Computed values

Y6SbAs3Se2 (space group C2, No. 5) / PBEsol / minimum optical phonon frequency ω_min at the Γ point (imaginary modes negative) 85.72 cm⁻¹